Calculated properties

## Fe2Sr2NaN3 (C2/c, monoclinic), -4.5% [100] uniaxial strain
PET-OMat-S (machine-learned potential) results
V/N: 16 Å3/atom

## FeGdGe2 (Cmcm, orthorhombic)
DFT (PBEsol) results
remark: without LO-TO splitting
maximum zone-center phonon frequency (no LO-TO splitting): 321 cm^-1

## MoTaNb2 (Fm-3m, cubic), fixed Nb2WMo cell
MS1 results
density of states within about 0.2 eV of the Fermi energy: 1.014 states/eV per atom
mean Fermi speed: 6.246 10⁵ m/s

## ScTi2Cr3 (P4/mmm)
DFT (PBEsol) results
remark: not the ground state
enthalpy of formation: 0.2 eV atom⁻¹

## D019 Ir3W, +1.6% biaxial strain in (11-20), no Poisson relaxation
DFT (PBEsol) results
density of states within about 0.2 eV of the Fermi energy: 0.555 states/eV per atom
energy difference ΔE with respect to the unstrained lattice: 20.51 meV per atom
⟨σ∥⟩ (tension positive): 13.83 GPa

## HfCs2Br5I (I4mm, tetragonal), +2% (110) biaxial strain
HSE06 hybrid DFT results
calculated Eg (direct): 3.920 eV
hole effective mass (harmonic mean over directions): 1.075 m_e
energy difference ΔE with respect to the unstrained lattice: 0.996 meV per atom
⟨σ∥⟩ (tension positive): 0.214 GPa

## AlCrF6 (Fm-3m, cubic)
r2SCAN+rVV10 results
V/N: 13 Å3/atom

## beta-MoSi2 (P6_222, hexagonal), +0.8% (10-10) biaxial strain
HSE06 hybrid DFT results
calculated VBM–CBM gap: 0.6 eV